Computed values

crystal; space group; case; theory; remark; E(-/+) - E_VBM [eV]; E_CBM - E(-/+) [eV]
hafnium(IV) oxide; Pca2₁, No. 29; In_Hf center; hybrid DFT (HSE06); "the host's gap may be too narrow; not checked against measurements"; 0.83; 5.27